DFT results

MgCuZn (Pm) was studied in GGA-PBEsol, where its mean distance from the Cu site to its first shell of neighbours equals 2.746 Å. Within GGA-PBEsol, Cu₃BiSe₄ (C2/m, No. 12) is found to have a mean distance from the Cu site to its first shell of neighbours of 2.515 Å. Ca4Cu2SbAsBi2 (Cm) was studied in r²SCAN, where its mean distance from the Cu site to its first shell of neighbours equals 2.858 Å. Cu6Ge2S (P-62m) (on the lattice of Pd6Ge2S) was studied in r²SCAN, where its mean distance from the Cu site to its first shell of neighbours equals 2.833 Å.